Calculated properties

oxidative addition of CH$_{3}$CH$_{2}$I to Ir(hfac)(CO)$_{2}$ in the gas phase, giving Ir(C$_{2}$H$_{5}$)(hfac)I(CO)$_{2}$, hfac: hexafluoroacetylacetonate by transition-state theory with Eckart tunneling on PW6B95-D3(BJ)//ωB97X-D3(BJ) (remark: the same calculation in ωB97M-V missed its lab check on rates; may be far slower at low pressure; backside and radical paths weren't searched) -> log10 of the rate constant in cm³ molecule⁻¹ s⁻¹ (100 °C, high-pressure limit) -34.4, log10 of the rate constant in cm³ molecule⁻¹ s⁻¹ (200 °C, high-pressure limit) -30.4, log10 of the rate constant in cm³ molecule⁻¹ s⁻¹ (300 °C, high-pressure limit) -27.7, log10 of the rate constant in cm³ molecule⁻¹ s⁻¹ (400 °C, high-pressure limit) -25.9
AlN(10-10), with one NH2 on each top Al and one H on each top N, band of the Al-N stretch of NH2 bonded to Al and Hf (one mode per cell) at the reacting site after the step N-H* + Hf(NMe2)4 → N-Hf(NMe2)3* + HNMe2, 0.9 nm² cell by GGA-PBEsol (remark: the product may have lower forms) -> mean length of the stretching bonds 1.882 Å
non-crystalline In-Ga oxide of metal composition In:Ga = 2:1, 24 Ga atoms, quenched sample no. 8, free of defects by r²SCAN (remark: not checked against measurements; a learned potential made the glass) -> mean initial-state Ga 1s binding-energy shift (of the 10 bonded to 4 O, relative to the mean of all) 0.01 eV, mean initial-state Ga 1s binding-energy shift (of the 12 bonded to 5 O, relative to the mean of all) -0.02 eV
cluster of 3 Zn atoms on the bare ZrN(100) surface, lowest-energy geometry found, no chemical reaction with the support by GGA-PBEsol (remark: the same calculation in r2SCAN+rVV10 missed its lab check) -> binding energy per atom against isolated adatoms (positive if bound) 0.23 eV, energy per atom relative to the bulk metal 0.65 eV, binding energy per atom against free atoms (positive if bound) 0.94 eV
dehydrated amorphous SiO$_{2}$ with strained, exposed Si sites and 1.4 free OH/nm², surface Si atom (bonded to 4 O, and to N of the adsorbate; 1.0 Å below the adsorbate-free surface's top heavy atom) beside intact adsorbed Zr(NMe2)4, adsorption density 0.69 nm⁻² by r2SCAN ΔSCF on r2SCAN+rVV10 geometries (remark: its lab check passed, but had no case like this; one small patch, and a learned potential made the glass; the surface is metastable, as it has a lower form) -> core-level Si 2p3/2 binding energy (from the vacuum level of the adsorbate-free surface, calibrated to one measured line) 108.46 eV, core-level Si 2p3/2 binding-energy shift (relative to the substrate's own line) -0.35 eV, initial-state part of the Si 2p3/2 shift (relative to the substrate's own line) 0.14 eV, final-state (screening) part of the Si 2p3/2 shift (relative to the substrate's own line) -0.49 eV
niobium nitride (Fm$\bar{3}$m), constant hydrostatic P = 4 GPa, tension ∥ [111], other σ$_{ij}$ relaxed, σ and ε referenced to the state under P alone by r²SCAN (remark: in r2SCAN the structure is unstable, or nearly so, even before it's strained) -> strain enthalpy (at 45% tensile strain) 1311.5 meV/atom, strain enthalpy (at 47.5% tensile strain) 1454.9 meV/atom, strain enthalpy (at 50% tensile strain) 1599.4 meV/atom, strain enthalpy (at 52.5% tensile strain) 1744.0 meV/atom, strain enthalpy (at 55% tensile strain) 1888.4 meV/atom, strain enthalpy (at 57.5% tensile strain) 2031.8 meV/atom
amorphous indium gallium zinc oxide with an atomic ratio of In:Ga:Zn = 5:1:6, Zn atom (neighbours O at 1.94, 1.99 and 2.14 Å; H at 1.58 Å; nearest metal Zn at 2.77 Å; 1.58 Å from the defect) at an O vacancy with one H 3.7 Å away (charge -1; as H on metal; the missing O was bonded to 2 In and 2 Zn; the metals nearest to the vacant site are Zn at 1.8 Å, In at 2.0 Å, Zn at 2.3 Å, In at 2.7 Å and In at 3.4 Å) by LAK ΔSCF on r2SCAN geometries (remark: not checked against measurements; a learned potential made the glass; it may ionize in a larger cell; metals trap two of the electrons, and in HSE06 such forms are almost never as stable as charge +1; without the cell's charged background, about 0.2 eV higher per unit of positive charge) -> core-level Zn 2p binding-energy shift (relative to its element's mean in the defect-free film) 0.06 eV
Al8SbAs7 (F-43m), interstitial O, an ordered alloy by r2SCAN with HSE06 band edges (remark: a lower state may be missing) -> highest stable charge 1 e, lowest stable charge -2 e
gaseous InCl3(PH3), name: trichloro(phosphine)indium by binary-encounter-Bethe (BEB) theory on G0W0 levels//ωB97X-D3(BJ) (remark: this method missed its lab check) -> peak total electron-impact ionization cross section 19.0 Å²
N on Si's site with added H near the interface of pseudomorphic Si0.5Ge0.5 on Si(001), located in Si, interface 1 at a distance of 3.1 Å by r²SCAN (remark: one site in one model; shallow levels aren't counted) -> stable charge across the gap of Si0.5Ge0.5 0.00 e
amorphous In-Ga-Zn oxide (In:Ga:Zn = 2:1:2), O atom (bonded to 2 In, 1 Ga and 1 Zn at 2.01 to 2.27 Å), defect-free, quenched sample 5 by LAK on r2SCAN geometries (remark: such values missed their lab check; a learned potential made the glass; the sign means little, as η is near 1) -> quadrupole coupling C_Q of ¹⁷O -1.78 MHz
Si$_{2}$H$_{6}$(ad) → 2 SiH$_{3}$(ad) on Si-terminated NbSi$_{2}$(10$\bar{1}$2), precovered with 5.2 I per nm², slab cell with a surface area of 1.53 nm² by rev-vdW-DF2 (remark: this method missed its lab check on clean surfaces' barriers; the layer rearranges into a higher form than its reference, and a lower one may exist; an adsorbed state may be short-lived; no saddle, and the path may rise further) -> energy of the proposed path's top above the separately adsorbed products 2.56 eV
solid C15H30N3S6Sb (SMILES CCN(CC)C(=S)[S][Sb]([S]C(=S)N(CC)CC)[S]C(=S)N(CC)CC), molecular crystal, space group P21/c, 4 formula units per primitive cell, an ordered model of a disordered crystal by r2SCAN-D4//rev-vdW-DF2 (remark: the same calculation in rev-vdW-DF2 missed its lab check on differences between like compounds) -> sublimation enthalpy at 298 K 174.6 kJ/mol
non-crystalline Ga-Zn oxide of metal composition Ga:Zn = 1:1, O atom (neighbours Ga at 1.86 Å (which has 4 O), Ga at 1.86 Å (5 O), Zn at 2.21 Å (4 O), Zn at 2.27 Å (5 O); 2.61 Å from the defect) at an O vacancy (charge +2; the missing O was bonded to 2 Ga and 1 Zn; nearest metals Zn at 1.5 Å, Ga at 2.1 Å, Ga at 2.9 Å, Zn at 3.1 Å and Ga at 3.3 Å) by LAK ΔSCF on r2SCAN geometries (remark: not checked against measurements; a learned potential made the glass; includes a lasting rearrangement of the glass; without the cell's charged background, about 0.2 eV higher per unit of positive charge) -> core-level O 1s binding-energy shift (relative to its element's mean in the defect-free film) 0.15 eV
bixbyite indium oxide (Ia$\bar{3}$), magnesium-on-indium substitution, In site surrounded by 6 O atoms averaging 2.19 Å away, m$_{tot}$(q = +1) = 2 μB, m$_{tot}$(q = 0) = 1 μB by HSE (remark: the same atoms are lower as another defect; such energies were too low in their lab check) -> vertical emission energy if radiative (electron capture at charge +1) 1.03 eV
reaction Al(dmap)I2* → AlI2* + dmap* on Al/Cu-terminated θ-CuAl2(101), dmap: 1-dimethylamino-2-propoxide by harmonic transition-state theory on RPBE//rev-vdW-DF2 (remark: an earlier saddle may be higher) -> log10 of the backward rate constant in s⁻¹ (300 °C, per site at unit coverages) 7.0, log10 of the reaction probability per collision from the gas (300 °C) -12.3
H_i near the SiO$_{2}$/Si$_{0.75}$Ge$_{0.25}$(001) interface, Si$_{0.75}$Ge$_{0.25}$ strained to Si, 0.9 Å into the amorphous SiO2 from interface 2, bonded to 1 O at charge +1, bonded to 1 Si at charge -1, Fermi level at the VBM of Si0.75Ge0.25, against H2 molecules by r²SCAN (remark: one site in one model; a lower state of another sort isn't counted; not checked against measurements) -> formation energy (charge -1) 1.65 eV
amorphous In-Ga oxide (In:Ga = 1:5), O atom (bonded to 1 In and 2 Ga; 3.53 Å from the defect) at interstitial H (charge -1; as a hydroxyl; nearest metals Ga at 2.3 Å, Ga at 2.7 Å, Ga at 2.7 Å, Ga at 2.7 Å and In at 2.8 Å) by HSE06 on r2SCAN geometries (remark: such values missed their lab check; a learned potential made the glass; metals trap two of the electrons, and in HSE06 such forms are almost never as stable as charge +1; includes a lasting rearrangement of the glass) -> quadrupole coupling C_Q of ¹⁷O 6.00 MHz
lone Ni adatom on 1.5% biaxially compressed Rh(111) by GGA-PBEsol (remark: functionals disagree on its spin) -> distance to the nearest Rh atom (at the easiest hop's saddle) 2.31 Å, height above the clean surface's outermost atom (at the easiest hop's saddle) 1.84 Å, Bader charge (at the easiest hop's saddle) 0.18 e, magnitude of its Hirshfeld spin moment (at the easiest hop's saddle) 0.21 μB
non-crystalline In-Zn oxide of metal composition In:Zn = 1:2, Zn atom (bonded to 4 O; 3.58 Å from the defect) at an O vacancy holding one H (charge +1; as H on metal; the missing O was bonded to 2 In and 2 Zn; nearest metals Zn at 1.9 Å, In at 2.3 Å, Zn at 2.6 Å, In at 2.7 Å and Zn at 3.1 Å) by HSE06 on r2SCAN geometries (remark: such values missed their lab check; a learned potential made the glass) -> quadrupole coupling C_Q of ⁶⁷Zn 25.9 MHz
abstraction reaction Al(CH$_{3}$)$_{2}$Cl + F → Al(CH$_{2}$)(CH$_{3}$)Cl + HF in the gas phase by PW6B95-D3(BJ)//ωB97X-D3(BJ) (remark: the same calculation in ωB97M-V missed its lab check on activation energies; the saddle lies below the separated products) -> activation enthalpy at 298 K (from separated reactants, doublet path) -181.1 kJ/mol
acid dissociation [Pb(C$_{2}$H$_{7}$O$_{7}$P$_{2}$)(H$_{2}$O)$_{4}$]⁺(aq) ⇌ [Pb(C$_{2}$H$_{6}$O$_{7}$P$_{2}$)(H$_{2}$O)$_{3}$](aq) + H$_{2}$O + H⁺(aq), ligand, in any protonation state: 1-hydroxyethane-1,1-diphosphonate by ωB97M-V/C-PCM//B3LYP-D4 with no outer waters and a literature proton hydration energy (remark: the same calculation in ωB97M-V/SMD missed its lab check) -> pKa at 25 °C -3.3
ruthenium aluminide (Pm$\bar{3}$m), vacancy-mediated migration of palladium, initial configuration Pd on Al site plus V(Al), ground-state pair has Pd shifted to the Ru site by PBEsol on r2SCAN geometries (remark: not checked against measurements; a structure wasn't relaxed in its final electronic state; a lower, disordered structure isn't counted; an upper bound; activation energies built on it missed their lab check) -> migration barrier (in all three dimensions) 3.40 eV, top of the highest hop in which the guest moves (above the lowest guest-vacancy pair) 1.19 eV
non-crystalline Ga$_{2}$O$_{3}$, O atom (bonded to 3 Ga at 1.83 to 1.90 Å), quenched sample no. 7, free of defects by r2SCAN with semicore states (remark: such values missed their lab check; a learned potential made the glass) -> quadrupole coupling C_Q of ¹⁷O 4.40 MHz
N on Si's site with added H near the interface of HfO2 on Si(001), 8.2 Å into the Si from interface 2, the lower (001) face of Si against HfO2 by TASK (remark: one site in one model; one charge is only metastable; the passivant doesn't stay bonded at the defect; the same calculation in HSE06 missed its lab check) -> transition level above valence band of Si (+1/0) -0.76 eV
HfO$_{2}$ on SiO$_{2}$/Si(001), Si atom (bonded to 4 O at 1.61 to 1.63 Å; 3.0 Å from the defect's centre; 1.1 Å into the amorphous SiO2 from the SiO2/HfO2 interface nearest the channel's upper face) at an O vacancy (charge 0; 0.9 Å into the amorphous SiO2 from the SiO2/HfO2 interface nearest the channel's upper face) in a stack by r2SCAN ΔSCF on HSE06 geometries (remark: atoms' shifts narrowly missed their lab check; one small model of the interface; includes a wider rearrangement of the stack; its carriers may lie in a trap of the stack's own; atoms move off their sites; a lower structure may be missing; the frozen core made Si's shifts 12% too large in test molecules; not converged with the cell's size) -> core-level Si 2p binding-energy shift (relative to the same atom without the defect) 0.17 eV
glassy Si$_{4}$O$_{5}$N$_{2}$, reaction Si-O + HCl → Si-Cl + H-O of one molecule with one Si-O bond, attack at the Si of one SiO2N2 unit, 1.61 Å bond taken as typical, leaving O shared by 2 Si with a bridging angle of 167° by PBE0-D3(BJ) on r2SCAN+rVV10 geometries (remark: not checked against measurements; a learned potential made the glass) -> energy of the molecule beside the bond before it reacts (relative to the free gas and the empty glass) 0.47 eV
initially clean Si(100)-p(2×2) buckled-dimer surface with Cl at a coverage of 10.2 × 10¹⁴ cm⁻², one impact of a neutral 15 eV Ar atom, incident at 0° to the surface normal, trajectory 1.55 Å and 1.81 Å from two Cl atoms at 0.7 Å and 1.9 Å below the top respectively, 0 K slab, depth zero at the host's highest atom and increasing inward by r2SCAN molecular dynamics (remark: the total energy wasn't well conserved; one trajectory, not a mean) -> gain in potential energy (at 43.7 fs) 3.78 eV, gain in potential energy (at 55.7 fs) 4.64 eV, gain in potential energy (at 138.7 fs) 9.83 eV, gain in potential energy (at 297.7 fs) 7.48 eV, gain in potential energy (at 423.7 fs) 7.38 eV, gain in potential energy (at 555.7 fs) 4.84 eV
alpha-alumina, gallium–gallium defect pair (Ga$_\text{Al}$–Ga$_\text{Al}$), charge +1, spin 1/2, about C1 symmetry, nucleus: Ga with 6 O at 1.87 to 2.15 Å, part of the defect, 2.15 Å from the atom with the most spin by r2SCAN on HSE06 geometries (remark: the isotropic part lacks core polarization; in a test radical the isotropic part was over 25% off the all-electron value) -> isotropic ⁶⁹Ga hyperfine coupling a -18.8 MHz, axial ⁶⁹Ga hyperfine coupling b (A∥ = a + 2b) 0.40 MHz
reaction Ni(Cp)* → Ni* + (Cp)* on Al-terminated Ni2Al3(10-11) by rev-vdW-DF2 (remark: this method missed its lab check; a much lower path may exist) -> activation barrier from the adsorbed reactant 1.43 eV
β-silicon nitride (P6$_{3}$/m), osmium-on-silicon substitution, charge +1, spin 1/2, about Cs symmetry, nucleus: Si with 4 N at 1.71 to 1.73 Å, 3.02 Å from the atom with the most spin, mean of 2 alike by DD-PBE0 on HSE06 geometries -> net spin on the atom (in its Voronoi cell) 0.005 electrons
near-interface N dangling bond back-bonded to two Ga and one Al for Si$_{3}$N$_{4}$ on polar Al$_{0.25}$Ga$_{0.75}$N faces, 0.8 Å into the Al0.25Ga0.75N from interface 2, the N face, (000-1), of Al0.25Ga0.75N against Si3N4, total charge 0, reaction: N-H + H′2 → N-H′ + HH′ by r2SCAN+rVV10 (remark: one path at one site in one model; not checked against measurements) -> reaction energy (final less initial state) 0.00 eV